DFT results

According to HSE06-D3(BJ)//r²SCAN+rVV10, dicarbonyl(cyclopentadienyl)cobalt adsorbed on methylated a-SiO2 slab modeling SiOCH, bearing 2.8 Si-CH3 groups and 1.4 OH groups per nm² (1.45 nm² of surface per supercell) (remark: not checked against measurements; one patch of a glass that a learned potential made; the slab may have a lower form) has an adsorption energy for molecular (undissociated) adsorption, negative if favorable of -0.82 eV.

At the rev-vdW-DF2//r²SCAN+rVV10 level, RuO4 adsorbed on a full inhibitor layer of C6H6 (bound by C6H6 → C6H6*; 2.5 per nm²), less one molecule per cell, on clean (0001) surface of ruthenium (1.57 nm² of surface per supercell) (remark: not checked against measurements) shows an adsorption energy for molecular (undissociated) adsorption, negative if favorable of -4.22 eV.

According to rev-vdW-DF2//r²SCAN+rVV10, tetrakis(dimethylamido)molybdenum adsorbed on a full inhibitor layer of acetic acid (bound by AcOH → C2H3O2* + ½ H2; 7.4 per nm²) on clean (110) surface of tungsten (1.48 nm² of surface per supercell) (remark: not checked against measurements) has an adsorption energy for molecular (undissociated) adsorption, negative if favorable of -0.47 eV.

According to rev-vdW-DF2//r²SCAN+rVV10, MoOF4 adsorbed on a full inhibitor layer of acetic acid (bound by AcOH + NH2* → C2H3O2* + NH3; 4.3 per nm²) on a-Si3N4 with an areal density of 4.3 per nm² for NH2 and 4.3 per nm² for NH (1.16 nm² of surface per supercell) (remark: not checked against measurements; one patch of a glass that a learned potential made; the slab has a lower form) has an adsorption energy for molecular (undissociated) adsorption, negative if favorable of -1.07 eV.